{"formula": "Hg2SeTe", "sg": "P3m1", "case": "+2.25% uniaxial strain along [1-100], other dimensions held", "xc": "Stillinger-Weber (force field)", "E_strain [meV/atom]": 3.310, "uniaxial stress σ (positive in tension) [GPa]": 1.512}
{"formula": "In2Ga6Se7S", "sg": "P3m1", "case": "+0.5% biaxial strain in the (0001) plane", "xc": "rVV10", "E_strain [meV/atom]": 0.372, "mean in-plane stress σ∥ (positive = tensile) [GPa]": 0.443}
{"formula": "GeSi3", "sg": "Pmma", "case": "+1% uniaxial strain along [100]", "xc": "DFT (LDA)", "E_strain [meV/atom]": 0.970, "uniaxial stress σ (positive in tension) [GPa]": 1.532}
{"formula": "AgHg2GaTe4", "sg": "I-42m", "case": "-2.4% biaxial strain in the (001) plane", "xc": "PET-OMAD-S+D3(BJ) (machine-learned potential)", "E_strain [meV/atom]": 4.422, "mean in-plane stress σ∥ (positive = tensile) [GPa]": -0.954}
{"formula": "InB₃N₄", "sg": "Cm", "case": "+1% biaxial strain parallel to (001), zero out-of-plane strain", "xc": "SevenNet-l3i5 (machine-learned potential)", "E_strain [meV/atom]": 3.153, "mean in-plane stress σ∥ (positive = tensile) [GPa]": 5.493}
{"formula": "Mg₂SeTe", "sg": "I4̄2d", "case": "+2.4% biaxial strain parallel to (001), zero out-of-plane strain", "xc": "vdW-DF-cx", "E_strain [meV/atom]": 9.243, "mean in-plane stress σ∥ (positive = tensile) [GPa]": 1.892}
{"formula": "Pb₄SSe₂Te", "sg": "P2/m", "case": "+1.6% isotropic strain within the (001) plane", "xc": "GFN1-xTB (tight binding)", "E_strain [meV/atom]": 3.340, "mean in-plane stress σ∥ (positive = tensile) [GPa]": 1.282}
{"formula": "beta-cristobalite silicon(IV) oxide", "sg": "I4̄2d", "case": "+0.8% isotropic strain within the (001) plane", "xc": "non-SCC DFTB (tight binding)", "E_strain [meV/atom]": 0.221, "mean in-plane stress σ∥ (positive = tensile) [GPa]": 0.314}
{"formula": "InAlN₂", "sg": "I4̄2d", "case": "[001] axis strained uniaxially by -0.5%", "xc": "BEEF-vdW", "E_strain [meV/atom]": 0.126, "uniaxial stress σ (positive in tension) [GPa]": -0.593}
{"formula": "Ba₃CaSe₄", "sg": "P4/mmm", "case": "under uniaxial strain of -4.5% in the [110] direction, other dimensions fixed", "xc": "PET-OMat-S (machine-learned potential)", "E_strain [meV/atom]": 22.49, "uniaxial stress σ (positive in tension) [GPa]": -5.057}
{"formula": "CaAg₃Ga₂", "sg": "Cmmm", "case": "+2% biaxial strain parallel to (001), zero out-of-plane strain", "xc": "r²SCAN-L", "remark": "doubtful", "E_strain [meV/atom]": 6.691}
{"formula": "CsAgHfF₆", "sg": "P312", "case": "[11̄00], [112̄0] shear strain component = +6.75%", "xc": "DFT (PBEsol)", "E_strain [meV/atom]": 1.367, "shear component of the stress tensor [GPa]": 0.311}
{"formula": "Al2BP3", "sg": "P3m1", "case": "-1% biaxial strain in the (0001) plane", "xc": "SevenNet-l3i5 (machine-learned potential)", "E_strain [meV/atom]": 1.625, "mean in-plane stress σ∥ (positive = tensile) [GPa]": -1.530}
{"formula": "AlGa₃P₄", "sg": "P3m1", "case": "[0001], [11̄00] shear strain component = +3.6%", "xc": "DFT (r2SCAN)", "E_strain [meV/atom]": 3.682, "shear component of the stress tensor [GPa]": 1.608}
{"formula": "YZnSn₂", "sg": "P4/nmm", "case": "-1% isotropic strain within the (001) plane", "xc": "MACE-MPA-0 (machine-learned potential)", "E_strain [meV/atom]": 1.772, "mean in-plane stress σ∥ (positive = tensile) [GPa]": -1.229}
{"formula": "gallium monoarsenide (GaAs)", "case": "[111] axis strained uniaxially by +2.4%", "xc": "DFT (r2SCAN)", "E_strain [meV/atom]": 5.565, "uniaxial stress σ (positive in tension) [GPa]": 3.326}
{"formula": "BaHgSe₂", "sg": "Amm2", "case": "under uniaxial strain of +2% in the [100] direction, other dimensions fixed", "xc": "DFT (r2SCAN)", "E_strain [meV/atom]": 2.440, "uniaxial stress σ (positive in tension) [GPa]": 1.213}
{"formula": "BeZnSeTe", "sg": "Pmm2", "case": "[001] axis strained uniaxially by +0.5%", "xc": "DFT (PBEsol)", "E_strain [meV/atom]": 0.078, "uniaxial stress σ (positive in tension) [GPa]": 0.315}
{"formula": "Cd₄SSe₃", "sg": "Pm", "case": "-1.6% isotropic strain within the (001) plane", "xc": "revTPSS", "E_strain [meV/atom]": 3.054, "mean in-plane stress σ∥ (positive = tensile) [GPa]": -0.996}
{"formula": "monoclinic BaBiO3", "sg": "C2/m", "case": "-2% biaxial strain in the (001) plane", "xc": "DFT (PBEsol)", "E_strain [meV/atom]": 6.994, "mean in-plane stress σ∥ (positive = tensile) [GPa]": -3.462}
{"formula": "ilmenite-type lithium metaniobate", "sg": "R3̄", "case": "+1% isotropic strain within the (112̄0) plane", "xc": "CHGNet 0.3.0 (machine-learned potential)", "E_strain [meV/atom]": 0.609, "mean in-plane stress σ∥ (positive = tensile) [GPa]": 0.874}
{"formula": "FrPtF6", "sg": "R-3m", "case": "-1% biaxial strain in the (0001) plane", "xc": "PET-MAD-S 1.6 (machine-learned potential)", "remark": "doubtful: it relaxed to a cell whose proportions differ from the given one's by over 8%", "E_strain [meV/atom]": 0.431, "mean in-plane stress σ∥ (positive = tensile) [GPa]": -0.363}
{"formula": "Mg₂SSe", "sg": "P4̄m2", "case": "[001] axis strained uniaxially by -1.2%", "xc": "PET-MAD-S 1.6 (machine-learned potential)", "E_strain [meV/atom]": 0.291, "uniaxial stress σ (positive in tension) [GPa]": -0.323}
{"formula": "SnPtS2Se2", "sg": "P-3m1", "case": "+1% biaxial strain in the (0001) plane", "xc": "r²SCAN+D3(BJ)", "E_strain [meV/atom]": 2.212, "mean in-plane stress σ∥ (positive = tensile) [GPa]": 1.561}
{"formula": "Nb₂MoCo", "sg": "P4/mmm", "case": "[001] axis strained uniaxially by +3.6%", "xc": "SevenNet-l3i5 (machine-learned potential)", "E_strain [meV/atom]": 4.088, "uniaxial stress σ (positive in tension) [GPa]": 2.171}
{"formula": "perovskite KMgF3", "sg": "Pm-3m", "case": "+1.12% shear strain between [001] and [110]", "xc": "DFT (LDA)", "E_strain [meV/atom]": 0.278, "shear component of the stress tensor [GPa]": 0.549}
{"formula": "bismuth selenide bromide (BiSeBr)", "sg": "P2₁/m", "case": "[010], [100] shear strain component = +3.38%", "xc": "r²SCAN+D3(BJ)", "E_strain [meV/atom]": 0.795, "shear component of the stress tensor [GPa]": 0.232}
{"formula": "Ag₂AlAsS₄", "sg": "P1", "case": "+2.4% isotropic strain within the (001) plane", "xc": "PET-MAD-S 1.6 (machine-learned potential)", "E_strain [meV/atom]": 2.396, "mean in-plane stress σ∥ (positive = tensile) [GPa]": 0.521}
{"formula": "InAl2NAs2", "sg": "P3m1", "case": "+3% biaxial strain in the (0001) plane, other dimensions held", "xc": "vdW-DF3-opt2", "E_strain [meV/atom]": 19.59, "mean in-plane stress σ∥ (positive = tensile) [GPa]": 4.892}
{"formula": "rubidium magnesium trichloride (RbMgCl₃)", "sg": "Pm3̄m", "case": "+1% biaxial strain parallel to (110), zero out-of-plane strain", "xc": "WC", "E_strain [meV/atom]": 1.278, "mean in-plane stress σ∥ (positive = tensile) [GPa]": 0.782}
{"formula": "BiSbOS2", "sg": "P4/nmm", "case": "-3% biaxial strain in the (001) plane", "xc": "rVV10", "E_strain [meV/atom]": 23.17, "mean in-plane stress σ∥ (positive = tensile) [GPa]": -5.902}
{"formula": "Sr₅MgO₆", "sg": "C2/m", "case": "+2% isotropic strain within the (100) plane", "xc": "PET-MAD-S 1.6+D3(BJ) (machine-learned potential)", "E_strain [meV/atom]": 7.411, "mean in-plane stress σ∥ (positive = tensile) [GPa]": 3.693}